First-principles data

RPBE run on a single Re adatom on W(110) (remark: the same calculation in r2SCAN+rVV10 missed its lab check on barriers) finished: lowest hopping diffusion barrier = 0.995 eV
PBEsol run on a single N adatom on Ta(110) (remark: the same calculation in r2SCAN+rVV10 missed its lab check on barriers) finished: lowest hopping diffusion barrier = 1.519 eV